Computed values

With r2SCAN+rVV10, we obtain for a Ta atom (in Cl3Ta; bonded to 3 Cl, and to 2 O of the surface) of the adsorbed product of the step O-H* + O-TaCl4* → (O)2TaCl3* + HCl (earlier: TaCl5 binds at O-H and loses Cl as HCl) on amorphous SiO2 with 4.1 OH groups/nm² (coverage 0.69 per nm²) (remark: one small patch, and a learned potential made the glass; the surface is metastable, as it has a lower form; the product may have lower forms) a smallest bonded Ta–Cl distance of 2.26 Å, a longest Ta–Cl bond of 2.37 Å, a length of the shortest bond from tantalum to surface oxygen of 1.84 Å, a d_max(Ta–O) to the surface of 1.89 Å and a height relative to the topmost heavy atom of the surface before adsorption of 1.0 Å.